When YFe8Al4 (I4/mmm) is calculated with DFT (r2SCAN), the energy difference ΔE = E(AFM) − E(FM) with both states in the same structure is 96.9 meV per magnetic atom, the change in ferromagnetic stabilization energy per 1% increase in volume is 1.29 meV per magnetic atom, the (V_↑↑ − V_↑↓)/V_↑↓ is 0.75 % and the moment magnitude with parallel spin alignment relative to that with antiparallel alignment is 1.04. When orthorhombic Mn2NiPtSi2 (Pmc2_1) is calculated with DFT (r2SCAN), the energy difference ΔE = E(AFM) − E(FM) with both states in the same structure is 42.9 meV per magnetic atom, the change in ferromagnetic stabilization energy per 1% increase in volume is -2.85 meV per magnetic atom, the (V_↑↑ − V_↑↓)/V_↑↓ is -0.75 % and the moment magnitude with parallel spin alignment relative to that with antiparallel alignment is 0.98. We ran DFT (r2SCAN) on orthorhombic MnNiSi (Pnma) and found that its energy difference ΔE = E(AFM) − E(FM) with both states in the same structure is 56.8 meV per magnetic atom, its change in ferromagnetic stabilization energy per 1% increase in volume is -2.46 meV per magnetic atom, its (V_↑↑ − V_↑↓)/V_↑↓ is -0.71 % and its moment magnitude with parallel spin alignment relative to that with antiparallel alignment is 0.99. We ran r²SCAN+rVV10 on NiAs-type VTe (P63/mmc) and found that its energy difference ΔE = E(AFM) − E(FM) with both states in the same structure is -218.3 meV per magnetic atom, its change in ferromagnetic stabilization energy per 1% increase in volume is 8.22 meV per magnetic atom and its moment magnitude with parallel spin alignment relative to that with antiparallel alignment is 1.02.